crystal	symmetry	method	distance to the next valence band [eV]
monoclinic RaTe₂	#15	r²SCAN+rVV10	0.18
triclinic BaBS₃	#1	r²SCAN+rVV10	0.83
In4SnS7	Pc	r²SCAN+rVV10	0.00
monoclinic Dy₂TbCs₃Se₆	#12	r²SCAN+rVV10	0.00